DFT results

amorphous InGaZnO4 with a low mass density of 5.24 g cm⁻³, H atom (neighbours In at 1.84 Å (which has 4 O), In at 1.87 Å (4 O); nearest O at 2.40 and 2.58 Å) at interstitial H (charge -1; as H on metal; nearest metals In at 1.8 Å, In at 1.9 Å, Zn at 2.8 Å, Zn at 3.0 Å and Zn at 3.3 Å) | HSE06 on r2SCAN geometries (remark: such values missed their lab check, which had only other elements; a learned potential made the glass; usually not the lowest form at this charge; includes a lasting rearrangement of the glass) | ²H NMR quadrupolar coupling parameter C_Q 0.059 MHz | EFG tensor asymmetry 0.45
amorphous mixed oxide of indium, gallium and zinc in the atomic proportions 4:2:3, H atom (of a hydroxyl; nearest O at 0.983 and 1.86 Å; its O has In at 2.11 Å (which has 6 O), In at 2.24 Å (6 O)) at interstitial H (charge -1; as a hydroxyl; nearest metals In at 2.4 Å, In at 2.5 Å, Ga at 2.9 Å, Ga at 2.9 Å and In at 3.1 Å) | LAK on r2SCAN geometries (remark: such values missed their lab check, which had only other elements; a learned potential made the glass; it may ionize in a larger cell; metals trap two of the electrons, and in HSE06 such forms are almost never as stable as charge +1; includes a lasting rearrangement of the glass) | ²H NMR quadrupolar coupling parameter C_Q 0.238 MHz | EFG tensor asymmetry 0.12
amorphous mixed oxide of indium, gallium and zinc in the atomic proportions 2:1:1, H atom (neighbours In at 1.88 Å (which has 5 O), In at 1.93 Å (4 O); nearest O at 2.52 and 2.66 Å) at interstitial H (charge -1; as H on metal; nearest metals In at 1.9 Å, In at 1.9 Å, In at 2.9 Å, Zn at 3.3 Å and Ga at 3.4 Å) | HSE06 on r2SCAN geometries (remark: such values missed their lab check, which had only other elements; a learned potential made the glass; usually not the lowest form at this charge) | ²H NMR quadrupolar coupling parameter C_Q 0.071 MHz | EFG tensor asymmetry 0.08
amorphous mixed oxide of indium, gallium and zinc in the atomic proportions 1:1:2, H atom (neighbours Zn at 1.66 Å (which has 4 O), Zn at 1.68 Å (4 O); nearest O at 2.49 and 2.65 Å) at interstitial H (charge -1; as H on metal; nearest metals Zn at 1.7 Å, Zn at 1.7 Å, Ga at 2.5 Å, Zn at 3.0 Å and Ga at 3.2 Å) | r2SCAN (remark: such values missed their lab check, which had only other elements; a learned potential made the glass; usually not the lowest form at this charge) | ²H NMR quadrupolar coupling parameter C_Q 0.064 MHz | EFG tensor asymmetry 0.26
amorphous mixed oxide of indium, gallium and zinc in the atomic proportions 5:1:3, H atom (of a hydroxyl; nearest O at 1.015 and 1.51 Å; its O has Zn at 2.06 Å (which has 5 O), In at 2.17 Å (6 O), In at 2.39 Å (5 O)) at interstitial H (charge -1; as a hydroxyl; nearest metals Zn at 2.4 Å, In at 2.6 Å, In at 2.7 Å, In at 2.7 Å and In at 2.8 Å) | HSE06 on r2SCAN geometries (remark: such values missed their lab check, which had only other elements; a learned potential made the glass; it may ionize in a larger cell; metals trap two of the electrons, and in HSE06 such forms are almost never as stable as charge +1) | ²H NMR quadrupolar coupling parameter C_Q 0.156 MHz | EFG tensor asymmetry 0.02
amorphous InGaO_x (In/Ga = 2/1), H atom (neighbours In at 1.88 Å (which has 4 O), In at 1.92 Å (4 O); nearest O at 2.64 and 2.70 Å) at interstitial H (charge -1; as H on metal; nearest metals In at 1.9 Å, In at 1.9 Å, In at 2.8 Å, In at 3.0 Å and In at 3.3 Å) | HSE06 on r2SCAN geometries (remark: such values missed their lab check, which had only other elements; a learned potential made the glass; usually not the lowest form at this charge; includes a lasting rearrangement of the glass) | ²H NMR quadrupolar coupling parameter C_Q 0.072 MHz | EFG tensor asymmetry 0.08
amorphous InGaO_x (In/Ga = 1/1), H atom (of a hydroxyl; nearest O at 0.980 and 1.89 Å; its O has In at 2.26 Å (which has 6 O), In at 2.28 Å (5 O), In at 2.33 Å (6 O)) at interstitial H (charge +1; as a hydroxyl; nearest metals In at 2.7 Å, In at 2.7 Å, Ga at 2.8 Å, In at 2.8 Å and In at 2.9 Å) | HSE06 on r2SCAN geometries (remark: such values missed their lab check, which had only other elements; a learned potential made the glass; includes a lasting rearrangement of the glass) | ²H NMR quadrupolar coupling parameter C_Q 0.252 MHz | EFG tensor asymmetry 0.04
amorphous In-Ga oxide (In:Ga = 3:1), H atom (neighbours Ga at 1.67 Å (which has 3 O), In at 1.97 Å (5 O); nearest O at 2.71 and 2.73 Å) at an O vacancy holding one H (charge -1; as H on metal; the missing O was bonded to 2 In and 2 Ga; nearest metals Ga at 2.0 Å, In at 2.2 Å, In at 2.4 Å, Ga at 2.5 Å and Ga at 3.3 Å) | LAK on r2SCAN geometries (remark: such values missed their lab check, which had only other elements; a learned potential made the glass; it may ionize in a larger cell; metals trap two of the electrons, and in HSE06 such forms are almost never as stable as charge +1; includes a lasting rearrangement of the glass) | ²H NMR quadrupolar coupling parameter C_Q 0.071 MHz | EFG tensor asymmetry 0.26
amorphous In-Ga-Zn oxide (In:Ga:Zn = 2:1:2), H atom (neighbours Ga at 1.57 Å (which has 3 O), Zn at 2.03 Å (4 O); nearest O at 2.37 and 2.71 Å) at an O vacancy holding one H (charge +1; as H on metal; the missing O was bonded to 2 Ga and 1 Zn; nearest metals Ga at 1.8 Å, Zn at 2.1 Å, Ga at 2.3 Å, Zn at 2.9 Å and In at 3.2 Å) | LAK on r2SCAN geometries (remark: such values missed their lab check, which had only other elements; a learned potential made the glass) | ²H NMR quadrupolar coupling parameter C_Q 0.076 MHz | EFG tensor asymmetry 0.15
amorphous mixed oxide of indium, gallium and zinc in the atomic proportions 3:1:1, H atom (of a hydroxyl; nearest O at 0.979 and 2.14 Å; its O has Ga at 2.04 Å (which has 5 O), In at 2.28 Å (5 O), In at 2.34 Å (6 O)) at interstitial H (charge +1; as a hydroxyl; nearest metals Ga at 2.5 Å, Zn at 2.6 Å, In at 2.7 Å, In at 2.9 Å and In at 3.1 Å) | r2SCAN (remark: such values missed their lab check, which had only other elements; a learned potential made the glass) | ²H NMR quadrupolar coupling parameter C_Q 0.256 MHz | EFG tensor asymmetry 0.06
amorphous In-Zn oxide (In:Zn = 1:5), H atom (neighbours Zn at 1.63 Å (which has 3 O), Zn at 1.78 Å (2 O); nearest O at 2.78 and 2.92 Å) at an O vacancy holding one H (charge -1; as H on metal; the missing O was bonded to 4 Zn; nearest metals Zn at 1.8 Å, Zn at 1.9 Å, Zn at 2.2 Å, Zn at 2.8 Å and Zn at 3.4 Å) | HSE06 on r2SCAN geometries (remark: such values missed their lab check, which had only other elements; a learned potential made the glass; it may ionize in a larger cell; metals trap two of the electrons, and in HSE06 such forms are almost never as stable as charge +1) | ²H NMR quadrupolar coupling parameter C_Q 0.069 MHz | EFG tensor asymmetry 0.25
amorphous InGaO_x (In/Ga = 1/5), H atom (of a hydroxyl; nearest O at 0.978 and 2.04 Å; its O has Ga at 2.07 Å (which has 5 O), In at 2.24 Å (6 O), In at 2.26 Å (6 O)) at interstitial H (charge +1; as a hydroxyl; nearest metals In at 2.4 Å, Ga at 2.5 Å, In at 2.6 Å, Ga at 3.0 Å and Ga at 3.4 Å) | r2SCAN (remark: such values missed their lab check, which had only other elements; a learned potential made the glass) | ²H NMR quadrupolar coupling parameter C_Q 0.259 MHz | EFG tensor asymmetry 0.04
amorphous mixed oxide of indium, gallium and zinc in the atomic proportions 1:1:4, H atom (neighbours Zn at 1.67 Å (which has 3 O), Zn at 1.69 Å (3 O); nearest O at 2.77 and 2.90 Å) at an O vacancy holding two H (charge +2; as one H on metal and a hydroxyl; the missing O was bonded to 1 In and 3 Zn; nearest metals Zn at 1.9 Å, Zn at 2.0 Å, Zn at 2.4 Å, In at 2.6 Å and Ga at 3.1 Å) | HSE06 on r2SCAN geometries (remark: such values missed their lab check, which had only other elements; a learned potential made the glass) | ²H NMR quadrupolar coupling parameter C_Q 0.052 MHz | EFG tensor asymmetry 0.74
amorphous In-Ga oxide (In:Ga = 1:2), H atom (of a hydroxyl; nearest O at 0.969 and 2.43 Å; its O has Ga at 2.08 Å (which has 6 O), Ga at 2.09 Å (6 O), In at 2.26 Å (4 O)) at interstitial H (charge -1; as a hydroxyl; nearest metals Ga at 2.3 Å, Ga at 2.5 Å, In at 2.7 Å, Ga at 2.9 Å and In at 3.1 Å) | r2SCAN (remark: such values missed their lab check, which had only other elements; a learned potential made the glass; metals trap two of the electrons, and in HSE06 such forms are almost never as stable as charge +1) | ²H NMR quadrupolar coupling parameter C_Q 0.293 MHz | EFG tensor asymmetry 0.01
amorphous mixed oxide of indium, gallium and zinc in the atomic proportions 2:3:1, H atom (of a hydroxyl; nearest O at 0.985 and 1.66 Å; its O has Zn at 2.02 Å (which has 5 O), In at 2.29 Å (5 O), In at 2.34 Å (4 O)) at interstitial H (charge -1; as a hydroxyl; nearest metals Zn at 2.4 Å, In at 2.5 Å, In at 2.5 Å, In at 2.6 Å and In at 2.9 Å) | HSE06 on r2SCAN geometries (remark: such values missed their lab check, which had only other elements; a learned potential made the glass; metals trap two of the electrons, and in HSE06 such forms are almost never as stable as charge +1; includes a lasting rearrangement of the glass) | ²H NMR quadrupolar coupling parameter C_Q 0.223 MHz | EFG tensor asymmetry 0.01
amorphous mixed oxide of indium, gallium and zinc in the atomic proportions 3:1:2, H atom (neighbours Zn at 1.65 Å (which has 3 O), Zn at 1.72 Å (4 O); nearest O at 2.67 and 2.70 Å) at interstitial H (charge -1; as H on metal; nearest metals Zn at 1.7 Å, Zn at 1.7 Å, In at 3.0 Å, In at 3.2 Å and Ga at 3.3 Å) | LAK on r2SCAN geometries (remark: such values missed their lab check, which had only other elements; a learned potential made the glass; the structure isn't a minimum in HSE06; usually not the lowest form at this charge; includes a lasting rearrangement of the glass) | ²H NMR quadrupolar coupling parameter C_Q 0.071 MHz | EFG tensor asymmetry 0.27